A (101̄1)-oriented surface of rhombohedral Ni₂PtCo₂ in R3̄m (film 4.4 angstroms in thickness) was studied in LDA (remark: doubtful: it includes the strain energy of another functional's geometry), where its γ_surf equals 2.88 J/m².
Within r2SCAN, the (100) surface of Co2Pd6Ni in Fmmm (7.6 Å film) is found to have a γ_surf of 1.83 J/m².
A (101)-oriented surface of tetragonal Al₂Ca₃O₆ in I4/mmm (film 3.6 angstroms in thickness) was studied in r2SCAN, where its γ_surf equals 1.08 J/m².
Within r2SCAN, a (010)-oriented surface of monoclinic Cd₂Cs₂SPo₂ in C2/m (film 9.4 angstroms in thickness) is found to have a γ_surf of 0.27 J/m².
Within r2SCAN, a (010)-oriented surface of orthorhombic AuCa₂Sr in Pnma (film 14.9 angstroms in thickness) is found to have a γ_surf of 0.47 J/m².
A (311)-oriented surface of L12 Pt₃Ti (film 7.1 angstroms in thickness) was studied in LDA (remark: doubtful: it includes the strain energy of another functional's geometry), where its γ_surf equals 2.65 J/m².
A (001)-oriented surface of monoclinic Sn₄Cu₂Ni in C2/m (film 10.3 angstroms in thickness) was studied in BEEF-vdW (remark: doubtful: it includes the strain energy of another functional's geometry), where its γ_surf equals 0.58 J/m².
Within HSE06, a (010)-oriented surface of monoclinic Mo₂P₃As in Cm (film 6.3 angstroms in thickness) (remark: doubtful: it includes the strain energy of another functional's geometry) is found to have a γ_surf of 2.49 J/m².
A (101̄1)-oriented surface of rhombohedral Ag₃Pt₂ in R3̄m (film 4.8 angstroms in thickness) was studied in MS-PBEl (remark: doubtful: it includes the strain energy of another functional's geometry), where its γ_surf equals 1.41 J/m².
A (010)-oriented surface of monoclinic Ni₂WTiSi₂ in P2₁/m (film 3.6 angstroms in thickness) was studied in PET-OMat-S (machine-learned potential), where its γ_surf equals 2.31 J/m².
Within PBEsol, a (100)-oriented surface of orthorhombic Na₂K₃I₅ in Immm (film 9.5 angstroms in thickness) is found to have a γ_surf of 0.20 J/m².
A (100)-oriented surface of monoclinic Al₂Zn₂Mg₇ in C2/m (film 10.6 angstroms in thickness) was studied in r2SCAN, where its γ_surf equals 0.87 J/m².
Within HSE06, a (101̄0)-oriented surface of rhombohedral Sn₂Ag₂Mg₂Sr in R3̄m (film 6.8 angstroms in thickness) (remark: doubtful: it includes the strain energy of another functional's geometry) is found to have a γ_surf of 0.93 J/m².
Within r2SCAN, a (100)-oriented surface of monoclinic CaSr₆Ba₂ in C2/m (film 18.7 angstroms in thickness) is found to have a γ_surf of 0.43 J/m².
The (100) surface of Hf2RuSi2 in P4/mbm (15.6 Å film) was studied in r2SCAN+SOC (remark: doubtful: it includes the strain energy of another functional's geometry), where its γ_surf equals 2.46 J/m².
Within SevenNet-l3i5 (machine-learned potential), a (101̄0)-oriented surface of trigonal Co₂Ir₂Ru in P3̄m1 (film 6.9 angstroms in thickness) is found to have a γ_surf of 2.75 J/m².
Within PET-OMat-S (machine-learned potential), a (100)-oriented surface of orthorhombic Mo₄WTa in Cmmm (film 4.5 angstroms in thickness) is found to have a γ_surf of 2.73 J/m².
Within PBEsol, a (110)-oriented surface of tetragonal Al₂Co₃Si in P4/mmm (film 7.9 angstroms in thickness) is found to have a γ_surf of 1.98 J/m².
Within HSE06, a (0001)-oriented surface of rhombohedral La₂O₃ in R3̄c (film 5.1 angstroms in thickness) is found to have a γ_surf of 0.89 J/m².
A (010)-oriented surface of orthorhombic GaNiV₄ in Cmmm (film 18.6 angstroms in thickness) was studied in LDA (remark: doubtful: it includes the strain energy of another functional's geometry), where its γ_surf equals 3.72 J/m².
A (010)-oriented surface of orthorhombic Nb₃B₄ in Immm (film 4.9 angstroms in thickness) was studied in HSE06 (remark: doubtful: it includes the strain energy of another functional's geometry), where its γ_surf equals 4.07 J/m².
The (010) surface of RbSbF3Br in P-1 (6.8 Å film) was studied in PBEsol, where its γ_surf equals 0.15 J/m².
The (10-10) surface of NaGeSb in P63mc (10.4 Å film) was studied in PET-OMat-S (machine-learned potential), where its γ_surf equals 0.59 J/m².
The (110) surface of La2STe2 in Cmc21 (8.7 Å film) was studied in PET-MAD-S 1.6 (machine-learned potential), where its γ_surf equals 0.68 J/m².